Calculated properties

zircon (ZrSiO$_{4}$), Ba$_{\mathrm{Zr}}$ center, best-case growth conditions for incorporation, μ_Ba = -5.82 eV and μ_Zr = -9.04 eV with the elemental standard states as zero by r2SCAN with HSE06 band edges + a polaron self-interaction correction (remark: not checked against measurements) => formation energy with Fermi level at valence band top (charge -1) 8.39 eV
hexagonal La$_{2}$O$_{3}$ [P-3m1, no. 164], Cu$_{\mathrm{La}}$ center, each chemical potential set to the energy per atom of the pure element by HSE06 (remark: a lower state may be missing; a hybrid suits this metal reservoir poorly; not checked against measurements) => formation energy with Fermi level at valence band top (charge -4) 22.69 eV